| Formula | Space group | Method | Result |
|---|---|---|---|
| La6GeSb2Se3 | C2/m | r2SCAN+rVV10 | nearest neighbours (La–Ge) 3.05 Å; nearest neighbours (La–Se) 3.08 Å; nearest neighbours (La–Sb) 3.18 Å |
| trigonal cesium calcium magnesium chloride Cs$_{3}$Ca$_{2}$MgCl$_{9}$ | P$\bar{3}$m1 | r2SCAN+rVV10 shifted to the HSE06 gap | onset of direct absorption at 1 per μm 7.15 eV; calculated onset above band gap 0.27 eV; onset of direct absorption at 10 per μm 7.35 eV; direct absorption at 589 nm 0.00 per μm; efficiency of an ideal solar cell 0.5 μm thick by direct absorption 0.0 % |
| rhombohedral cobalt scandium tin oxide CoSc$_{2}$SnO$_{6}$ | R3 | HSE06 | calculated least direct gap 4.18 eV; calculated band gap with spin-orbit coupling 4.15 eV |
| K2Fe2SeS3 | P1 | r2SCAN+rVV10 | energy above hull 1 meV/atom; cohesive energy 3.95 eV/atom; density 3.04 g/cm³ |